Computed values

Task: estimate the r2SCAN+rVV10 result for orthorhombic ZnGdKSe3 in No. 63.
Answer: magnetization M 0.00 Bohr magnetons per atom